According to r²SCAN-D4//rev-vdW-DF2, gaseous BiF5 in the saturated vapor over solid BiF5 (chain structure, space group I4/m, 1 formula unit per primitive cell) (remark: the same calculation in rev-vdW-DF2 missed its lab check on differences between like compounds; melting and decomposition are ignored; the crystal's bond lengths may be wrong, to judge by measurements) has a mole fraction at T(P_vap = 1 Torr) of 0.065.
According to rev-vdW-DF2, the reaction Al(Me-amd)I* → AlI* + Me-amd* on Al-terminated NiAl(100) (Me-amd: N,N'-dimethylacetamidinate) has a stretched Al-N bond length in the TS geometry (bond breaking) of 2.52 angstrom, an imaginary frequency of the transition state (magnitude, rigid slab) of 100 cm^-1, a total net Bader charge of the adsorbed species in the TS geometry of -1.33 e and a ZPE difference between transition state and initial state of 0.01 eV.
At the RPBE ΔSCF on r²SCAN+rVV10 geometries level, a surface N atom (bonded to 5 Ti, and to Ta of the adsorbate; 0.1 Å above the adsorbate-free surface's top heavy atom) beside the adsorbed product of the step Ta(NtBu)(NEt2)3 → Ta(NtBu)(NEt2)2* + NEt2* on bare TiN(100) (coverage 0.86 per nm²) (remark: its lab check passed, but had no case like this; the product may have lower forms) shows an EB(N 1s) (EF = 0, calibrated to one experimental line) of 397.74 eV and a ΔBE(N 1s) vs. the substrate peak of 0.52 eV.
According to rev-vdW-DF2, the band of the O-H stretch of hydrogen-bonded OH bonded to two Zr (one mode per cell) at the reacting site before the step O-HfCl3* + H2O → O-HfCl2(OH)* + HCl (earlier: HfCl4 binds at O-H and loses Cl as HCl) on hydroxylated monoclinic ZrO2(-111) slab carrying 4.5 bridging OH groups per square nanometer (1.3 nm² cell) has a mean bond length ⟨r⟩ of the stretching bonds of 0.981 angstrom.
At the DD-PBE0 on HSE06 geometries level, a substitutional F impurity at the O site neighboring a substitutional F impurity at the O site (F_O–F_O) in corundum (alumina) (charge +1, spin 1/2, about C2 symmetry, nucleus: O with 4 Al at 1.80 to 1.99 Å, 1.8 Å from the atom with the most spin, mean of 2 alike, the higher in isotropic coupling's size of 2 such) (remark: this charge is never the stable one) shows an isotropic hyperfine parameter a for ¹⁷O of -11.8 MHz, a ¹⁷O dipolar hyperfine coupling T (A∥ = a_iso + 2T) of -1.12 MHz, a ¹⁷O NQCC of 2.63 MHz and a spin density integrated over the atom's Voronoi cell of 0.006 electrons.
At the HSE06 level, a substitutional Li impurity at the In site (Li_In) in cubic In3AlAs4 (indium aluminum arsenide) (P-43m) (an ordered alloy) shows a minimum Li–As interatomic distance in charge state 0 of 2.47 angstrom, an off-centre displacement of the Li atom at charge 0 of 0.14 angstrom, a minimum Li–As interatomic distance in charge state -1 of 2.48 angstrom and an off-centre displacement of the Li atom at charge -1 of 0.01 angstrom.
At the DD-PBE0 on HSE06 geometries level, Ca on Ga's site next to Fe on Ga's site in beta-Ga2O3 (C2/m) (charge +1, spin 3/2, on the Ga site with 6 O at a mean 2.00 Å and the Ga site with 6 O at a mean 2.00 Å, about C1 symmetry) (remark: the ground state is unsure) shows a total spin population on the Ca atoms of 0.00 electrons, a total spin population on the Fe atoms of 2.84 electrons, a total spin population on the Ga atoms of 0.02 electrons and a total spin population on the O atoms of 0.14 electrons.
At the LAK on r²SCAN geometries level, a Zn atom (neighbours O at 2.03, 2.03, 2.05, 2.06 and 2.11 Å; nearest metal Ga at 2.77 Å; 2.63 Å from the defect) at interstitial H (charge +1; as a hydroxyl; nearest metals Ga at 2.4 Å, Zn at 2.5 Å, Zn at 2.6 Å, Ga at 2.7 Å and Ga at 3.0 Å) in amorphous gallium-zinc oxide (2:1 Ga:Zn) (remark: such values missed their lab check; a learned potential made the glass; includes a lasting rearrangement of the glass) shows a ⁶⁷Zn quadrupole coupling constant (C_Q) of 21.9 MHz and an EFG asymmetry parameter η of 0.31.